Computed values

1. amorphous HfO2 with 6.7×10¹⁴ OH/cm², reaction O-H* + HfCp2Me2 → O-Hf(C5H5)2Me* + CH4 (HfCp2Me2 = bis(cyclopentadienyl)dimethylhafnium) at a full inhibitor layer of (dimethylamino)trimethylsilane (bound by SiMe3(NMe2) + H* → SiC3H9* + C2H7N; 2.5 per nm²), less one molecule per cell,, 1.19 nm² surface unit cell, gas-phase pressure of 10 Pa: transition-state theory on ωB97M-V//r²SCAN+rVV10 (remark: not checked against measurements; one patch of a glass that a learned potential made; with estimated vibrations) E_a(from adsorbed state, 250 °C) in the Arrhenius rate law 1.37 eV, log10 of the forward rate constant from the adsorbed state (s⁻¹) at 250 °C -2.0, log10 of the rate constant of the reverse reaction in s⁻¹ at 250 °C -10.2, log10 of the fraction of impinging molecules that react at 250 °C -8.9
2. RhSi [Pnma], Ti_Rh: PBEsol + defect scattering theory (remark: not checked against measurements; only the initial slope, as a whole at.% may add far less) Tr(Δρ_0)/(3c) (c → 0) 258 μΩ cm per at.%
3. near-interface V_O, amorphous HfO2 on 1L WS2, 3.2 Å into the amorphous HfO2 from interface 1, total charge +1, reaction: H in the O vacancy → the vacancy + H on a nearby anion: r²SCAN+rVV10 + transition-state theory with a kT/h prefactor (remark: one path at one site in one model; the products have a lower arrangement; not checked against measurements) log10(k_rev/s⁻¹) with zero-point energy correction at 125 °C 9.5, log10(k_rev/s⁻¹) with zero-point energy correction at 400 °C 11.1
4. Cl/Si(001)-(2×1), neutral Sn atom on Si's site, surface cell area 2.36 nm²: r²SCAN+rVV10 (remark: this method missed its lab check) ΔE(9→6), negative when favorable -0.01 eV
5. bare Ru(0001), (2,4-dimethylpentadienyl)(ethylcyclopentadienyl)ruthenium adsorbed on a full inhibitor layer of bis(dimethylamino)dimethylsilane (bound by SiMe2(NMe2)2 → SiC6H17N2* + ½ H2; 1.9 per nm²), less one molecule per cell,, 1.57 nm² cell: optB88-vdW//r²SCAN+rVV10 (remark: not checked against measurements) energy of molecular adsorption, with negative values meaning bound -1.39 eV
6. HfSi2 [Cmcm], Hf_Si, Wyckoff site with 4 equivalent positions per conventional cell, point symmetry m2m, lowest such form identified: r²SCAN + dilute-defect thermodynamics with r²SCAN vibrations (remark: not checked against measurements) log10 c_eq (per lattice site) at 400 °C, stoichiometric composition -23.8, log10 of the equilibrium defect site fraction (per lattice site) at 400 °C, 0.2 at.% Hf excess -14.9, log10 of the equilibrium defect site fraction (per lattice site) at 400 °C, 0.2 at.% Si excess -28.3
7. adsorbed OH on the (110) surface of tungsten, 1.14 nm² surface supercell: r²SCAN+rVV10//rev-vdW-DF2 E_f per adsorbate at 12.3 nm⁻² (average, referenced to H2O(g) and H2(g)) -1.39 eV, E_f per adsorbate at 14.1 nm⁻² (average, referenced to H2O(g) and H2(g)) -1.35 eV, E_f per adsorbate at 14.9 nm⁻² (average, referenced to H2O(g) and H2(g)) -1.26 eV
8. amorphous In-Ga mixed oxide with a molar In-to-Ga ratio of 3:1, In atom (bonded to 6 O; 3.50 Å from the defect) at an O vacancy (charge +2; the missing O was bonded to 4 In; nearest metals In at 2.4 Å, In at 2.5 Å, In at 2.6 Å, In at 3.1 Å and In at 3.2 Å): r2SCAN (remark: such values missed their lab check, which had only other elements; a learned potential made the glass; includes a lasting rearrangement of the glass) C_Q (e²qQ/h) of ¹¹⁵In 215 MHz, asymmetry parameter η of the electric field gradient tensor 0.41
9. the reaction SiH3SiH* → SiH3* + SiH* on Si-terminated NbSi2(10-12): rev-vdW-DF2 (remark: this method missed its lab check) activation barrier relative to the adsorbed reactant 0.53 eV
10. gallium-doped Al0.75Sc0.25N, hexagonal BN-like polymorph with planarity enforced, 16.7% cation-site doping, epitaxially strained to the (0001) plane of the wurtzite phase at -1% biaxial strain, single Al28Sc12Ga8N48 SQS: r²SCAN+rVV10 mean Al charge state from Bader partitioning, positive for electron loss 2.52 e, mean Ga charge state from Bader partitioning, positive for electron loss 1.70 e, mean Sc charge state from Bader partitioning, positive for electron loss 1.85 e, mean N charge state from Bader partitioning, positive for electron loss -2.21 e
11. one W adatom on freestanding intact graphene with the in-plane lattice expanded by 4% biaxially, at the top of the penetration barrier: r²SCAN+rVV10 d_⊥ from the sheet mid-plane 0.38 angstrom, Bader partial charge of tungsten 1.66 e, Hirshfeld spin moment of W 0.66 μB, net spin magnetization 0 μB, shortest W–C interatomic distance 1.94 angstrom, sheet distortion energy (E_dist) 11.71 eV
12. gas-phase reaction HfCpCl3 + Si(NH2)4 → Hf(NHSi(NH2)3)CpCl2 + HCl, second reactant: a molecular model of an amino group; surface modeled: silicon nitride: ωB97X-D3(BJ) distance between the newly bonded H and Cl atoms in the second product 1.28 angstrom, Mayer bond index for the H-Cl bond formed in the second product 0.99
13. single N-for-O substitution in a low-density model of amorphous InGaZnO4 at 4.75 g/cm³, O site with d(O–Ga) = 1.86 Å and d(O–Zn) = 1.96, 2.00, 2.07 Å in the defect-free cell: HSE06 (remark: a learned potential made the glass; not checked against measurements, and a related check on crystals missed; a single hole may be bound too weakly; one site in one model) correlation energy U 0.34 eV
14. GaN (P63mc) with Te on 2.78% of the N sites (1.2×10²¹ cm⁻³), periodic array of neutral dopants, at the undoped r2SCAN lattice, no spin-orbit coupling: r2SCAN (remark: not checked against measurements) ΔE_CBM (doped minus undoped, host cores aligned) -0.045 eV, band-unfolding weight of the CBM state 93 %, Te character of the CBM 0.7 %
15. W cluster with 3 atoms on Mo(110), minimum-energy configuration found, non-reacted with the surface: r²SCAN+rVV10 (remark: this method missed its lab check) average adatom–adatom binding energy per atom of the cluster, isolated-adatom reference (positive = attractive) 0.37 eV, detachment energy of one atom to an isolated adatom 0.62 eV, formation energy per metal atom (reference: bulk metal) 1.48 eV, E_b = (E_slab + n E_atom − E_cluster/slab)/n 6.87 eV
16. otherwise H-covered Si(001)-2×1, with one Sb atom in the nearest like top site that isn't bonded to the site, reaction SiHCl3(g) → SiHCl2* + Cl* (dissociative adsorption) at the two atoms of one dimer (bare Si and bare Si), no H on Sb, 2.36 nm² cell: transition-state theory on rev-vdW-DF2//r²SCAN+rVV10 (remark: r2SCAN+rVV10 missed its lab check on barriers) log10 of the rate in s⁻¹ per unoccupied site for gas-phase reactant at 1 Torr crossing the barrier at 400 °C 2.1, log10 of the rate in s⁻¹ per unoccupied site for gas-phase reactant at 1 Torr crossing the barrier at 600 °C 1.9, log10 of the rate in s⁻¹ per unoccupied site for gas-phase reactant at 1 Torr crossing the barrier at 800 °C 1.9, log10 of the rate in s⁻¹ per unoccupied site for gas-phase reactant at 1 Torr crossing the barrier at 1000 °C 1.9, base-10 logarithm of the rate constant (s⁻¹) at 400 °C, with the adsorbed state as the initial state 10.4, base-10 logarithm of the rate constant (s⁻¹) at 600 °C, with the adsorbed state as the initial state 10.7
17. gas-phase reaction Ta(OEt)5 + NH3 → Ta(NH2)(OEt)4 + EtOH: ωB97M-V//PBE0-D3(BJ) (remark: not checked against measurements) ΔH_rxn at 298 K 49.7 kJ mol⁻¹, G(products) − G(reactants) at 298 K and 1 bar 41 kJ mol⁻¹, G(products) − G(reactants) at 500 K and 1 bar 33 kJ mol⁻¹, G(products) − G(reactants) at 700 K and 1 bar 24 kJ mol⁻¹
18. amorphous SiO2 with 4.1 OH per nm², inhibitor layer of 1,3-diisopropylimidazol-2-ylidene (bound by IiPr + H* → C9H17N2*), 1.45 nm² cell: HSE06-D3(BJ)//r²SCAN+rVV10 (remark: r2SCAN+rVV10 missed its lab check on layers' densities and losses; one more molecule would fit; one patch of a glass that a learned potential made; the slab has a lower form) reaction energy per molecule for raising the grafting density from 0 to 0.7 nm⁻² -2.54 eV, reaction energy per molecule for raising the grafting density from 0.7 to 1.4 nm⁻² -1.74 eV
19. acetylacetone (enol) adsorbed on fluorinated monoclinic ZrO2(-111), with 18.0 F per nm², undissociated, 0.75 molecules/nm²: r²SCAN+rVV10 (remark: the surface is metastable, as it has a lower form; a bond of the surface opens) Bader charge on the adsorbate (net, positive for electron loss) 0.17 e, change in vacuum level on adsorption -1.31 eV
20. bare C54-phase TiSi2(001), HfCl4 adsorbed on a full inhibitor layer of butylphosphonic acid (bound by BuPO3H2 → PC4H10O3* + H*; 3.8 per nm²), 1.57 nm² surface unit cell: r²SCAN+rVV10 (remark: the slab has a lower form) nearest-neighbor distance from the molecule's Hf to inhibitor O 2.13 angstrom, elevation of the precursor's Hf above the highest non-hydrogen atom of the undisturbed layer -2.1 angstrom, net Bader charge of the adsorbed molecule -0.07 e
21. Ge-doped t-Hf0.5Zr0.5O2 (P42/nmc, 6.25% Ge on cation sites), -3% biaxial strain relative to the polar phase's (111) plane, lowest-energy orientation for this phase, one Hf15Zr15Ge2O64 SQS cell: r2SCAN (remark: the same calculation in r2SCAN+rVV10 missed its lab check; the tetragonal cell is distorted, and is tetragonal only on average) energy relative to the antipolar Pbca film -40.5 meV per formula unit
22. random zinc-blende In0.75Al0.25P alloy: r2SCAN mean QTAIM (Bader) charge of In 0.97 e, mean QTAIM (Bader) charge of Al 2.20 e, mean QTAIM (Bader) charge of P -1.28 e
23. β-Si3N4 [P63/m], B on N's site, on the 2c site with 3 Si neighbours at a mean 1.73 Å: r2SCAN (remark: the spin is unsure) number of unpaired electrons in the +2 charge state 2, number of unpaired electrons in the +1 charge state 1, number of unpaired electrons in the 0 charge state 0.0, number of unpaired electrons in the -1 charge state 1, number of unpaired electrons in the -2 charge state 0.0, local magnetic moment on the B atom in charge state +2, within its PAW sphere 0.49 μB
24. wurtzite GaN with Gd on 33.3% of the cation sites, (0001) film at +2% biaxial strain, one quasi-random Ga32Gd16N48 cell, single domain: LDA (remark: not checked against measurements) stiffness tensor element c11 219 GPa, stiffness tensor element c12 115 GPa, stiffness tensor element c13 111 GPa, stiffness tensor element c33 210 GPa, stiffness tensor element c44 66 GPa